DFT results

* reactant complex of the gas-phase addition MoO2(acac)2 + H2O → MoO(acac)2(OH)2, singlet; acac: acetylacetonate: PBE0-D3(BJ)//ωB97X-D3(BJ) (remark: not checked against measurements) enthalpy at 298 K relative to the separated reactants -30.5 kJ/mol
* reactant complex of the gas-phase reaction MoO2Br2 + SiH3NHSiH3 → MoO2(N(SiH3)2)Br + HBr, singlet; second reactant: a molecular model of an imide bridge; surface modeled: silicon nitride: r2SCAN-D4//ωB97X-D3(BJ) (remark: not checked against measurements) enthalpy at 298 K relative to the separated reactants -29.1 kJ/mol
* the reactant complex of the gas-phase protolysis CuCl + CH3OH → Cu(CH3O) + HCl, singlet: ωB97M-V//ωB97X-D3(BJ) (remark: not checked against measurements) enthalpy at 298 K relative to the separated reactants -114.4 kJ/mol
* gas-phase ligand-exchange intermediate (reactants IrF6 + Al(CH3)3, products Ir(CH3)F5 + Al(CH3)2F), quartet, whose only reacting bonds are the old Ir-F and the new Al-F: PW6B95-D3(BJ)//ωB97X-D3(BJ) (remark: not checked against measurements; strong spin-orbit coupling is left out) enthalpy at 298 K relative to the separated reactants -235.0 kJ/mol